Simulation summary

Within r2SCAN+rVV10, Br12 Cl12 Cs7 K1 Mn4 Tl4 (No. 5) is found to have a formation energy of -1.61 eV per atom.

Mg4 Mn3 Ni1 O8 (No. 21) was studied in r2SCAN+U, where its formation energy equals -2.39 eV per atom.

Ca1 F11 In4 Na15 O9 (No. 160) was studied in r2SCAN, where its magnetization M equals 0.00 μB per atom.

Bi2 Mn1 Zr6 (No. 189) was studied in r2SCAN, where its shear modulus of elasticity equals 51 GPa and its E equals 132 GPa.

Ga2 Sr2 Te5 (No. 166) was studied in r2SCAN, where its formation energy equals -1.01 eV per atom.

Within r2SCAN with spin-orbit coupling, self-consistent, Fe1 Os1 (No. 129) is found to have a MAE per unit volume K in r2SCAN with self-consistent spin-orbit coupling of -10.82 MJ/m³ and an E_MCA per magnetic atom (self-consistent r2SCAN+SOC) of -1.764 meV.

Within r2SCAN, Au2 Hf4 Pt1 Si1 (No. 38) is found to have a shear modulus of elasticity of 59 GPa and an E of 156 GPa.

Within r2SCAN, Cu4 Ir1 O4 (No. 47) is found to have a maximum local magnetic moment of 0.58 Bohr magnetons, a saturation magnetisation μ_0M_s of 0.00 T, a spin polarization ratio at the Fermi energy (absolute value) of 0.00 % and an energy change from FM to the most stable non-FM ordering of -35 meV per magnetic atom.